ZrCuAl (Imma, #74), in the TiCuAl lattice
functional: HSE12s
density of states within about 0.2 eV of the Fermi level: 0.380 states/eV per atom
spin polarisation near the Fermi level: -1.51 %
largest spin moment on one atom: 0.722 μB

Pd7Al (I4/mmm, #139), biaxially strained by +0.8% in the (001) plane
functional: SCAN+rVV10
density of states within about 0.2 eV of the Fermi level: 1.069 states/eV per atom